{"compound": "nickel disilicide", "system": "large monolayer-high island on the (111) surface, fluorite structure, unreconstructed, Wulff shape at 0 K from the A step (close-packed, with a square microfacet), the B step (close-packed, with a triangular microfacet) and the open step along [11-2]", "method": "DFT (PBEsol)", "remark": "the same calculation in r2SCAN+rVV10 missed its lab check; not converged with the slab's thickness or the k-mesh", "island width ratio w_max/w_min": 1.15, "fraction of the island perimeter made up of A steps [%]": 0.0, "fraction of the island perimeter occupied by B steps [%]": 98, "fraction of the island perimeter made up of open steps along [11-2] [%]": 2}
{"compound": "rhodium", "space_group": "Fm-3m, cubic", "system": "large monolayer-high island on the (110) surface, unreconstructed, Wulff shape at 0 K from the step along [1-10], the step along [1-12] and the step along [001]", "method": "DFT (PBEsol)", "remark": "the same calculation in r2SCAN+rVV10 missed its lab check; not converged with the slab's thickness or the k-mesh; sensitive to numerical error, as the lowest step costs so little", "island width ratio w_max/w_min": 137.45, "total length of steps along [1-10], normalized to the island perimeter [%]": 99, "total length of steps along [1-12], normalized to the island perimeter [%]": 1, "total length of steps along [001], normalized to the island perimeter [%]": 0.0}
{"compound": "cobalt disilicide", "system": "large monolayer-high island on the (111) surface, fluorite structure, unreconstructed, Wulff shape at 0 K from the A step (close-packed, with a square microfacet), the B step (close-packed, with a triangular microfacet) and the open step along [11-2]", "method": "r2SCAN+rVV10 on rescaled PBEsol geometries", "remark": "this method missed its lab check", "island width ratio w_max/w_min": 1.05, "fraction of the island perimeter made up of A steps [%]": 11, "fraction of the island perimeter occupied by B steps [%]": 49, "fraction of the island perimeter made up of open steps along [11-2] [%]": 41}